DFT results

## SnSi3C2Ge2 (Pm, No. 6)
r²SCAN results
remark: doubtful: the k-mesh, or the interpolation on it, may be too coarse
density of states within about 0.2 eV of the Fermi energy: 0.209 states/eV per atom

## InAlP2 (Ima2, No. 46)
GFN1-xTB (tight binding) results
total energy with respect to the P-4m2-ordered phase: 0.850 meV per atom

## WMoTe4 (P3m1, No. 156)
MACE-MPA-0 (machine-learned potential) results
remark: doubtful: it includes the strain energy of another functional's geometry
total energy with respect to the P-3m1-ordered phase: -0.022 meV per atom

## B2 ZrRu (Pm-3m, No. 221), +2.4% (001) biaxial strain
PET-OMAD-S (machine-learned potential) results
strain energy per atom: 22.30 meV per atom
mean in-plane normal stress in the tension-positive convention: 8.725 GPa

## PbGeSi2O8 (P3m1, No. 156)
SCAN results
computed smallest direct gap: 1.252 eV

## WMoN2 (P-3m1, No. 164), +1% (10-10) biaxial strain
GGA-PBE results
density of states within about 0.2 eV of the Fermi energy: 0.450 states/eV per atom
Fermi velocity averaged over the Fermi surface: 7.249 10⁵ m/s

## Hf2Zr3Al (R32, No. 155)
WC results
computed band gap Eg: 0.00 eV

## YGa2Al3N6 (P3m1), +3% biaxial strain in the (11-20) plane, other dimensions held
GGA-PBE results
computed smallest direct gap: 1.738 eV

## NbWS2Se2 (P-6m2, No. 187), uniaxially strained by +1.5% along [0001]
PBE+D3(BJ) results
average volume per atom: 19.5 Å3/atom

## Sn3PtSe8 (C2/m), +1% biaxial strain in the (001) plane, other dimensions held
HSE06@PBE results
computed smallest direct gap: 1.347 eV

## HfZr4V2N7 (Cm, No. 8)
GGA-PBE results
remark: doubtful: it includes the strain energy of another functional's geometry
formation energy per atom: -1.68 eV atom⁻¹

## BaSrF4 (P4/mmm, No. 123), +2% (100) biaxial strain
GGA-PBE results
lowest ω_opt(Γ) (< 0 if imaginary): 92.60 cm-1
average ε∞: 2.264
directionally averaged long-wavelength refractive index: 1.505